We ran r²SCAN on CuPdF5 (Immm) and found that its theoretical minimum direct band gap is 0.40 eV. We ran r²SCAN on CuHg2BS4 (I-4) and found that its S 3p-band center vs. VBM (occupied states) is -3.84 eV.